Simulation summary

r2SCAN+rVV10 gives ZnN2H4Te (P1, No. 1) a total magnetic moment per atom of 0.0 Bohr magnetons per atom.

r2SCAN+rVV10 predicts that NaSbI4 (P2/c, No. 13) has a total magnetic moment per atom of 0.0 Bohr magnetons per atom.

DFT (r2SCAN) gives Mg2ZnS3 (Cmc2_1, No. 36) a total magnetic moment per atom of 0.0 Bohr magnetons per atom.

DFT (r2SCAN) gives CeNi2Si2 (I4/mmm, No. 139) a total magnetic moment per atom of 0.1 Bohr magnetons per atom.

DFT (r2SCAN) predicts that SmYCo4 (F-43m, No. 216) (remark: 4f moments left out) has a total magnetic moment per atom of 0.7 Bohr magnetons per atom.

r2SCAN+U gives CaTi3O7 (Pnma, No. 62) a total magnetic moment per atom of 0.0 Bohr magnetons per atom.

hybrid DFT (HSE06) gives La11LuGa20O48 (F222, No. 22) a total magnetic moment per atom of 0.0 Bohr magnetons per atom.

r2SCAN+U gives Cu3MgFe2O8 (R-3m, No. 166) a total magnetic moment per atom of 0.4 Bohr magnetons per atom.

DFT (r2SCAN) gives Cu2HgGeSeS3 (Cm, No. 8) a total magnetic moment per atom of 0.0 Bohr magnetons per atom.

DFT (r2SCAN) predicts that Sc3NiGe3 (C2/m) has a total magnetic moment per atom of 0.0 Bohr magnetons per atom.

DFT (r2SCAN) gives MnGa4O8 (C2/m, No. 12) (remark: the magnetic order is undecided) a total magnetic moment per atom of 0.2 Bohr magnetons per atom.

r2SCAN+rVV10 predicts that K2(BF4)F2 (Cm) (remark: the magnetic order is undecided) has a total magnetic moment per atom of 0.0 Bohr magnetons per atom.